Calculations on Zr2GaC in R-3m with GGA-PBEsol yield a longitudinal acoustic velocity (polycrystalline average) of 6.072 km s⁻¹, an aggregate shear-wave velocity VS of 3.525 km s⁻¹ and a Debye temperature ΘD from the average sound velocity of 457.8 K.